DFT results

| Crystal | Symmetry | System | Method | Remark | Energy of formation [eV] |
|---|---|---|---|---|---|
| Ti2Ir2Au | No. 127 | neutral iridium self-interstitial (Ir_i), 30-atom supercell, referenced to the pure elements | HSE06 | doubtful: it includes the strain energy of another functional's geometry | 2.81 |